Y8C4Bi (C2/m), neutral Y vacancy (site 2 of 4), 26-atom cell / r²SCAN / mean outward NN displacement Δr around the defect 0.260 Å / maximum displacement of a host atom from its unrelaxed position 0.292 Å
CuCaSb (#194), neutral copper monovacancy (V_Cu), 24 atoms per supercell / r²SCAN / mean outward NN displacement Δr around the defect -0.047 Å / maximum displacement of a host atom from its unrelaxed position 0.055 Å
Pd2Pt2Fe11Mn (#38), neutral antisite manganese on the palladium sublattice (Mn_Pd), 32 atoms per supercell / PBEsol (remark: doubtful) / mean outward NN displacement Δr around the defect -0.050 Å / maximum displacement of a host atom from its unrelaxed position 0.087 Å
Al5PSb4 (#44), neutral antisite antimony on the phosphorus sublattice (Sb_P), 70 atoms per supercell / r²SCAN / mean outward NN displacement Δr around the defect 0.221 Å / maximum displacement of a host atom from its unrelaxed position 0.225 Å
Zr2MoRh (Fm-3m), neutral Mo-on-Rh antisite, 32-atom cell / r²SCAN / mean outward NN displacement Δr around the defect 0.025 Å / maximum displacement of a host atom from its unrelaxed position 0.025 Å
Ta2NbB6 (P-31m), neutral Ta vacancy, 27-atom cell / r²SCAN / mean outward NN displacement Δr around the defect -0.050 Å / maximum displacement of a host atom from its unrelaxed position 0.064 Å
AlGa2Sb3 (#8), neutral antimony monovacancy (V_Sb) (next to 2 Al and 2 Ga), 36 atoms per supercell / r²SCAN / mean outward NN displacement Δr around the defect -0.291 Å / maximum displacement of a host atom from its unrelaxed position 0.675 Å
GaIn3P4 (#121), neutral antisite gallium on the indium sublattice (Ga_In) (site 1 of 2), 32 atoms per supercell / r²SCAN / mean outward NN displacement Δr around the defect -0.132 Å / maximum displacement of a host atom from its unrelaxed position 0.133 Å
Zn7HgS7Te (#6), neutral zinc monovacancy (V_Zn) (site 1 of 7), 32 atoms per supercell / r²SCAN / mean outward NN displacement Δr around the defect 0.029 Å / maximum displacement of a host atom from its unrelaxed position 0.215 Å
Sc5Rh2Au (Fmmm), neutral Sc-on-Rh antisite, 32-atom cell / r²SCAN / mean outward NN displacement Δr around the defect 0.149 Å / maximum displacement of a host atom from its unrelaxed position 0.279 Å
zinc orthotitanate (#227), neutral titanium monovacancy (V_Ti), 28 atoms per supercell / r²SCAN / mean outward NN displacement Δr around the defect 0.284 Å / maximum displacement of a host atom from its unrelaxed position 0.293 Å
W3NbSi8 (#123), neutral silicon monovacancy (V_Si) (site 2 of 4), 48 atoms per supercell / r²SCAN / mean outward NN displacement Δr around the defect -0.026 Å / maximum displacement of a host atom from its unrelaxed position 0.148 Å
lead palladium oxide (#74), neutral oxygen monovacancy (V_O), 32 atoms per supercell / r²SCAN / mean outward NN displacement Δr around the defect -0.236 Å / maximum displacement of a host atom from its unrelaxed position 0.252 Å
HfMg14Ca (#123), neutral magnesium monovacancy (V_Mg) (site 2 of 5), 32 atoms per supercell / r²SCAN / mean outward NN displacement Δr around the defect -0.036 Å / maximum displacement of a host atom from its unrelaxed position 0.093 Å
RuRh4 (C2/m), neutral Rh vacancy, 30-atom cell / r²SCAN / mean outward NN displacement Δr around the defect -0.037 Å / maximum displacement of a host atom from its unrelaxed position 0.082 Å
SiGe (#25), neutral silicon monovacancy (V_Si) (site 4 of 5), 64 atoms per supercell / r²SCAN (remark: doubtful: a label or description may not fit the structure that was computed) / mean outward NN displacement Δr around the defect -0.563 Å
Ti5Cu2Al3 (P-1), neutral Cu-on-Ti antisite (next to 8 Al and 4 Ti), 30-atom cell / r²SCAN / mean outward NN displacement Δr around the defect -0.031 Å / maximum displacement of a host atom from its unrelaxed position 0.113 Å
Zn4STe3 (#38), neutral sulfur monovacancy (V_S), 32 atoms per supercell / HSE06 / mean outward NN displacement Δr around the defect 0.029 Å / maximum displacement of a host atom from its unrelaxed position 0.662 Å
Zr3Hf3CN3 (#1), neutral antisite hafnium on the zirconium sublattice (Hf_Zr) (next to 2 C and 4 N), 30 atoms per supercell / r²SCAN / mean outward NN displacement Δr around the defect -0.020 Å / maximum displacement of a host atom from its unrelaxed position 0.023 Å
SnNi9Cr2 (#123), neutral nickel monovacancy (V_Ni) (site 4 of 4), 48 atoms per supercell / r²SCAN / mean outward NN displacement Δr around the defect -0.017 Å / maximum displacement of a host atom from its unrelaxed position 0.124 Å
InAuPd2 (#123), neutral gold monovacancy (V_Au), 32 atoms per supercell / r²SCAN / mean outward NN displacement Δr around the defect -0.048 Å / maximum displacement of a host atom from its unrelaxed position 0.099 Å
L13 CuPt3, neutral antisite copper on the platinum sublattice (Cu_Pt) (next to 4 Cu and 8 Pt), 32 atoms per supercell / r²SCAN / mean outward NN displacement Δr around the defect -0.029 Å / maximum displacement of a host atom from its unrelaxed position 0.045 Å
Y8Ge5S (I-4), neutral Ge vacancy (site 2 of 2), 28-atom cell / r²SCAN / mean outward NN displacement Δr around the defect 0.003 Å / maximum displacement of a host atom from its unrelaxed position 0.479 Å
Mo5W11 (#6), neutral molybdenum monovacancy (V_Mo) (site 3 of 4), 32 atoms per supercell / r²SCAN / mean outward NN displacement Δr around the defect -0.018 Å / maximum displacement of a host atom from its unrelaxed position 0.030 Å